| Formula | Symmetry | Functional | Remark | Result |
|---|---|---|---|---|
| InCuTeS | I212121 | r2SCAN+rVV10 | - | energy of formation -0.44 eV/atom |
| FeKI4 | P4/nbm | r2SCAN+rVV10 | - | net moment 0.00 μB/atom |
| Mn3Cs8F16 | P4/mmm | r2SCAN+U | the magnetic order is undecided | largest atomic moment 3.75 μB; magnetisation 0.26 T; size of the spin polarisation at Fermi level 100 %; lead of parallel spins over the best other order 0.0 meV per magnetic atom |
| TlCaSr2 | I-4 | r2SCAN+rVV10 | - | volume 40.3 Å³/atom |
| NaTe4 | P-1 | r2SCAN+rVV10 | - | volume 32.4 Å³/atom |
| TlPaF6 | R-3m | DFT (r2SCAN) | - | electronic permittivity by r2SCAN 2.49 |
| La4O4(O2)F2 | Cmm2 | DFT (r2SCAN) | - | energy of formation -3.55 eV/atom |
| TiFe2 | I4/mmm | DFT (r2SCAN) | - | net moment 1.18 μB/atom |
| Li4Ir2GaPb | I-42d | DFT (PBE) | - | density 9.54 g/cm³; energy above competing phases 49 meV/atom; cohesive energy 3.62 eV/atom; states at Fermi level 0.36 per eV per atom |
| Al3Pd2Y | P6/mmm | DFT (PBE) | - | density 5.97 g/cm³; energy above competing phases -22 meV/atom; cohesive energy 4.51 eV/atom; states at Fermi level 0.41 per eV per atom |
| rosiaite (PbSb2O6) | - | r2SCAN+rVV10 | - | net moment 0.00 μB/atom |
| NbCuBr6 | R-3 | r2SCAN+D4 | - | net moment 0.00 μB/atom |
| NiRuF8 | C2/m | DFT (r2SCAN) | - | density 4.23 g/cm³; cohesive energy 3.65 eV/atom |
| CuCs2O2 | Ibam | r2SCAN+rVV10 | - | calculated least direct gap 0.71 eV |
| NbHfLuO6 | Cc | hybrid DFT (HSE06) | - | volume 12.1 Å³/atom |
| YLuKRbO4 | Pmma | DFT (r2SCAN) | - | energy of formation -2.98 eV/atom |
| SnCu2Br2F4 | I4/mmm | r2SCAN+rVV10 | - | volume 17.5 Å³/atom |
| Mg(N3)2 | Ama2 | DFT (r2SCAN) | - | calculated band gap 4.89 eV |
| In3LiP2Te2 | P-4m2 | HSEsol | - | net moment 0.00 μB/atom |
| EuLi2O2 | P-3m1 | DFT (PBE) | - | volume 11.8 Å³/atom |
| SnEu3I8 | P-3m1 | r2SCAN+rVV10 | the magnetic order is undecided | net moment 1.75 μB/atom |
| TaKSe3 | Pna21 | r2SCAN+rVV10 | - | volume 27.1 Å³/atom |
| Ba3InN | C2/m | r2SCAN+rVV10 | - | energy of formation -0.63 eV/atom |
| SmO2H2Br | P21/m | vdW-DF-cx | - | energy of formation -2.06 eV/atom |